TiYSc2O6 (R32, rhombohedral) (at 15 GPa) was studied in PBE, where its mean atomic volume equals 11.3 A^3/atom.

Within PBE, Ta2Nb2CN3 (Cm) (+1.5% uniaxial strain along [100]) is found to have an electronic DOS in a window of about ±0.2 eV centered on the Fermi energy of 0.339 states/eV per atom, a strain-induced change in total energy of 2.267 meV atom⁻¹ and a longitudinal stress in uniaxial tension (+) or compression (−) of 4.344 GPa.

Within PET-OMAD-S (machine-learned potential), ZnSiO3 (Imm2) (-1% uniaxial strain along [010]) is found to have a strain-induced change in total energy of 0.845 meV atom⁻¹ and a longitudinal stress in uniaxial tension (+) or compression (−) of -3.027 GPa.

Within revPBE, CaSnF6 (R-3, rhombohedral) (on the lattice of CdSnF6) (remark: doubtful) is found to have a direction-averaged hole mass mh (harmonic mean) of 9.033 m_e.

Within PBEsol, Ga3AlAs4 (Fmm2) is found to have an energy relative to the Pmm2 ordering of 0.426 meV atom⁻¹.

Within GFN1-xTB (tight binding), SnSiGe8C2 (Cm, monoclinic) (+0.8% biaxial strain in the (010) plane) is found to have a mean atomic volume of 20.3 A^3/atom.

CoCuIn2 (P4/mmm, tetragonal) was studied in PBEsol (remark: not the ground state), where its heat of formation equals 0.09 eV per atom.

Within PBEsol, CoAgAl2 (P4/mmm) (+2% uniaxial strain along [001]) is found to have a magnetic moment of 0.12 Bohr magnetons per atom.

ordered Ta0.5Nb0.5C (P-6m2, hexagonal) (-2.4% biaxial strain in the (0001) plane) was studied in r2SCAN+SOC, where its electronic DOS in a window of about ±0.2 eV centered on the Fermi energy equals 0.738 states/eV per atom, its mean Fermi velocity ⟨vF⟩ equals 3.639 10⁵ m/s, its strain-induced change in total energy equals 27.89 meV atom⁻¹ and its half-trace of the in-plane stress tensor (compression negative) equals -16.56 GPa.

Within revPBE, an atomically thin sheet of HfTiSiGeTe8 (remark: doubtful) is found to have an ionization potential of 4.59 eV.

wurtzite LiBr was studied in HSE06@PBE, where its calculated lowest direct band-gap energy E_dir equals 6.066 eV. In experiments on LiBr (rock salt, Fm-3m), the band gap is 7.6 eV (mostly low-temperature values).

Within PBE, ordered Hg0.5Zn0.5 (P-6m2, hexagonal) is found to have a calculated energy band gap of 0.00 eV.